| compound | symmetry | system | functional | theoretical Eg [eV] |
|---|---|---|---|---|
| Mg6GeO8 | Fm-3m | -1.6% biaxial strain in the (001) plane | HSE06 | 6.35 |
| bismuth oxyselenide | No. 139 | - | MS0 | 0.65 |